Calculations on the F_Se + V_Se pair on opposite faces of a free-standing 2H-WSe2 monolayer with r2SCAN+rVV10 yield a thermodynamically stable charge state with the Fermi level at mid-gap of 0.00 e.
Calculations on an adatom of H on free-standing monolayer WS2 (2H) under 4% biaxial tension with r2SCAN+rVV10 yield a thermodynamically stable charge state with the Fermi level at mid-gap of 1 e.
Calculations on C adatom on a freestanding 2H-MoS2 monolayer with r2SCAN+rVV10 yield a thermodynamically stable charge state with the Fermi level at mid-gap of 0.00 e.
With rev-vdW-DF2, we obtain for Au substituting for Te in free-standing monolayer 2H-MoTe2 a thermodynamically stable charge state with the Fermi level at mid-gap of 0.00 e.
With dielectric-dependent range-separated hybrid r2SCAN, we obtain for Mo on Se's site beside a vacancy of Se across the layer in free-standing monolayer 2H-MoSe2 a thermodynamically stable charge state with the Fermi level at mid-gap of 0.00 e, a maximum stable defect charge q_max of 1 e and a most negative stable charge state of -1 e.